DFT results

At the DFT-PBE level, AlB₂P₂As (I4̄m2, No. 119) shows a lowest optical phonon frequency at Γ (imaginary shown as negative) of 152.0 cm⁻¹.